Simulation summary

Compound; Theory; Shortest bond from adsorbate O to surface W [Å]; Shortest bond from adsorbate C to surface W [Å]; O-C bond length within the adsorbate [Å]; C-H bond length within the adsorbate [Å]
HCOO on W(110); rev-vdW-DF2; 2.06; 2.23; 1.45; 1.10